Calculated properties

Within transition-state theory on HSE06-D3(BJ)//r²SCAN+rVV10, the reaction [C6H6N]* + WOCl4 → Cl* + [C6H6N]WOCl3 at a full inhibitor layer of aniline (bound by aniline + OH* → C6H6N* + H2O; 4.5 per nm²), less one molecule per cell, on a-Al2O3 with a surface OH coverage of 7.2 per nm² (1.11 nm² cell, gas at 10 Pa) (remark: not checked against measurements; from a constrained structure, not a true saddle; one patch of a glass that a learned potential made; the slab has a lower form; with estimated vibrations) is found to have a log10 of the fraction of impinging molecules that react at 400 °C of -5.9. Within transition-state theory on HSE06-D3(BJ)//r²SCAN+rVV10, the reaction O-H* + HfCpCl3 → O-Hf(C5H5)Cl2* + HCl (HfCpCl3 = trichloro(cyclopentadienyl)hafnium) at a full inhibitor layer of acetylacetone (enol) (bound by Hacac + OH* → C5H7O2* + H2O; 3.3 per nm²), less one molecule per cell, on a-HfO2 with a surface OH coverage of 6.7 per nm² (1.19 nm² cell, gas at 10 Pa) (remark: not checked against measurements; from a constrained structure, not a true saddle; one patch of a glass that a learned potential made; the inhibitors move aside, over an unknown barrier; the true top may be higher; with estimated vibrations) is found to have a log10(r_net / s⁻¹) per site at 150 °C, competing reactions neglected of -6.2, a log10(r_net / s⁻¹) per site at 250 °C, competing reactions neglected of -5.6 and a log10(r_net / s⁻¹) per site at 350 °C, competing reactions neglected of -5.1. (1,3-cyclohexadiene)(methylcyclopentadienyl)iridium adsorbed on a full inhibitor layer of (dimethylamino)trimethylsilane (bound by SiMe3(NMe2) + H* → SiC3H9* + C2H7N; 2.8 per nm²), less one molecule per cell, on amorphous SiO2 with 4.1 OH per nm² (1.45 nm² cell) was studied in transition-state theory on ωB97M-V//r²SCAN+rVV10 (remark: not checked against measurements; one patch of a glass that a learned potential made; the slab has a lower form; with estimated vibrations), where its kB T² d ln k_des/dT for molecular desorption at 250 °C equals 0.70 eV, its log10 of the first-order rate constant for molecular desorption in s⁻¹ at 150 °C equals 9.9, its log10 of the first-order rate constant for molecular desorption in s⁻¹ at 250 °C equals 11.5 and its log10 of the first-order rate constant for molecular desorption in s⁻¹ at 350 °C equals 12.6. Within transition-state theory on r²SCAN+rVV10, the reaction Ru(tmm)(CO)3 → C7H5O3Ru* + H* (by C-H scission; Ru(tmm)(CO)3 = tricarbonyl(trimethylenemethane)ruthenium) at a full inhibitor layer of acetylacetone (enol) (bound by Hacac → C5H7O2* + ½ H2; 2.7 per nm²) on clean W(110) (1.48 nm² cell, gas at 10 Pa) (remark: not checked against measurements; an unconfirmed saddle; the top may be a constrained point on the way into the layer; with estimated vibrations) is found to have a kB T² d ln k/dT for the reaction from the adsorbed state at 250 °C of 2.21 eV, a log10 of the prefactor of the reaction from the adsorbed state in s⁻¹ at 250 °C of 10.3, a log10 k_fwd (k_fwd in s⁻¹, adsorbed reactant) at 250 °C of -11.0, a log10 of the rate constant of the reverse reaction in s⁻¹ at 250 °C of 5.6 and a log10 of the fraction of impinging molecules that react at 250 °C of -24.9.